Calculated properties

Compound & System & Method & Remark & Result \\
\hline
Cl adatom at the Se surface of suspended single-layer Janus 2H-MoSSe & - & r2SCAN+rVV10 & not checked against measurements & zero-charge defect formation energy, Cl2 gas reservoir 0.33 eV \\
β-Si3N4(0001) with surface densities of 6.0 nm⁻² for NH2 and 6.0 nm⁻² for NH & band of the antisymmetric C-H stretch of CH3 bonded to N (the lower in wavenumber of 2 such; 2 modes per cell) at the reacting site after the step N-Hf(NH2)(NMe2)2* + NH3 → N-Hf(NH2)2(NMe2)* + HNMe2 (earlier: Hf(NMe2)4 binds at N-H and loses NMe2 as HNMe2, then NH3 replaces the grafted group's NMe2 with NH2, releasing HNMe2), cell area 1.5 nm² & DFT-PBEsol & not checked against measurements; another conformer than in r2SCAN+rVV10; the product may have lower forms & out-of-plane IR intensity per cell 82 km/mol \\